First-principles data

BaCeV2O8 (P-3m1) was studied in DFT-r2SCAN, where its average volume of barium atoms by Bader partitioning equals 25.2 Å^3, its average volume of cerium atoms by Bader partitioning equals 16.5 Å^3, its average volume of vanadium atoms by Bader partitioning equals 7.7 Å^3 and its average volume of oxygen atoms by Bader partitioning equals 18.3 Å^3.